Calculated properties

Task: estimate the DFT-r2SCAN result for ZrAuCu2 (space group Pmm2).
Answer: λ 0.461 and electronic mean free path at T = 300 K 5.820 nm

Q: What does rigid-ion Morse (force field) give for LiNbO3-type ZnTiO3 (space group R3c) (-0.8% uniaxial strain along [1-100])?
A: The volume is 10.1 Å³ per atom.

Q: What does SevenNet-0 (machine-learned potential) give for LaCu2AsP (space group I4mm) (remark: doubtful: it relaxed to a cell whose proportions differ from the given one's by over 8%)?
A: The volume is 17.7 Å³ per atom.

Task: estimate the OFR2 result for TiRuNiAl (space group F-43m).
Answer: DOS near E_F (about ±0.2 eV) 0.733 states/eV per atom and Fermi velocity averaged over the Fermi surface 3.287 10⁵ m/s